DFT results

Te5Se3 in I4/mmm by DFT-PBEsol (remark: doubtful: the cell and its end members may not have kept one structure) -> energy of mixing from Te and Se in the Cmmm structure 6.895 meV/atom